Task: estimate the r²SCAN+rVV10 on r²SCAN geometries result for one impact of a neutral 25 eV Ar atom on single-layer MoS2 (incident along the normal, on a line that passes 0.98 Å from S at the top and 1.12 Å from Mo 1.6 Å below the top, slab at 0 K, at the moment of the greatest force on the projectile) (remark: not checked against measurements; one trajectory, not a mean).
Answer: potential energy V (zero for the slab at rest with the projectile far away) 10.77 eV

Q: What does PBEsol ΔSCF on r²SCAN+rVV10 geometries give for a surface Ru atom (bonded to 6 Al and 4 Ru, and to O and C of the adsorbate; 0.1 Å above the adsorbate-free surface's top heavy atom; one of 3 alike) beside intact adsorbed tricarbonyl(1,3-cyclohexadiene)ruthenium on clean RuAl(110) (coverage 1.00 per nm²) (remark: its lab check passed, but had no case like this)?
A: The Ru 3d5/2 CLS relative to the substrate component is 0.27 eV.

Q: What does rev-vdW-DF2//r²SCAN+rVV10 give for the reaction Al* + WCl6(g) → [1 W in Al's place, with 3 Cl adsorbed]* + AlCl3(g) at a top Al atom (originally bonded to 3 O) on a-Al2O3 surface, no adsorbates (1.11 nm² cell) (remark: not checked against measurements; one patch of a glass that a learned potential made)?
A: The reaction energy ΔE of the surface conversion is -2.35 eV.

Task: estimate the BEEF-vdW on rescaled rev-vdW-DF2 geometries result for W in place of one Pt atom 4.0 Å below the Si-terminated PtSi(011) surface (axes b < a < c) (remark: the same calculation in rev-vdW-DF2 missed its lab check on pure metals).
Answer: substitution energy E_sub (W on the Pt site, elemental solid reference states) 1.42 eV

Task: estimate the ωB97X-D3(BJ) result for the gas-phase reaction Mo(CO)5 + Si(OH)(NH2)3 → MoH(OSi(NH2)3)(CO)5 (second reactant: a molecular model of a silanol on nitride; surface modeled: silicon nitride).
Answer: net charge on the Mo atom in reactant 1 by Hirshfeld partitioning 0.27 e, H–O interatomic distance for the bond undergoing reaction in the second reactant 0.96 Å and BO_Mayer(H–O) of the reacting bond in reactant 2 0.94

Task: estimate the LAK on r²SCAN geometries result for an O atom (bonded to 1 In, 1 Ga and 1 Zn; 3.92 Å from the defect) at an O vacancy (charge 0; the missing O was bonded to 2 Ga and 1 Zn; nearest metals Ga at 1.4 Å, Zn at 1.4 Å, Ga at 2.1 Å, Zn at 3.5 Å and Zn at 3.6 Å) in a-InGaZnO4 model prepared by cooling at 3 K/ps (remark: such values missed their lab check; a learned potential made the glass).
Answer: ¹⁷O C_Q 5.02 MHz

Task: estimate the transition-state theory on r²SCAN+rVV10 result for the reaction [C2H2N3]* + Mo(CO)6 → [C2H2N3]Mo(CO)5* + CO at a full inhibitor layer of 1,2,4-triazole (bound by triazole + NH2* → C2H2N3* + NH3; 3.4 per nm²), less one molecule per cell, on a-Si3N4 slab terminated by NH2 (4.3 nm⁻²) and NH (4.3 nm⁻²) (1.16 nm² cell, gas at 10 Pa) (remark: not checked against measurements; its edge-sharing tetrahedra may be unusually reactive; one patch of a glass that a learned potential made; the slab has a lower form; with estimated vibrations).
Answer: activation energy of the reaction from the adsorbed state, from the local Arrhenius slope at 250 °C 1.31 eV, log10(ν / s⁻¹) of the reaction out of the adsorbed state at 250 °C 12.9, log10 of the surface reaction rate constant relative to the adsorbed state, k in s⁻¹, T = 250 °C 0.3, log10 of the rate constant of the reverse reaction in s⁻¹ at 250 °C 4.8, kB T² d ln k_des/dT for the gaseous product at 250 °C 0.18 eV and log10 of the attempt frequency for desorption of the volatile product in s⁻¹ at 250 °C 14.4

Task: estimate the ωB97M-V//ωB97X-D3(BJ) result for the H⁻ + Al(OH)⁺ ion-pair channel of gas-phase AlH(OH) under electron impact (remark: not checked against measurements).
Answer: 0 K thermochemical threshold energy 9.61 eV